Calculated properties

Formula, Space group, Theory, ε_inf, Wavenumber of the lowest optical phonon at the Γ point [cm^-1], Frequency of the highest optical mode at the Γ point (LO–TO splitting included) [cm^-1], Average frequency ω_avg of the polar lattice vibrations [cm^-1]
Co3AlO6 (cobalt aluminum oxide), No. 12, DFT-r2SCAN, 6.36, 254, 712, 453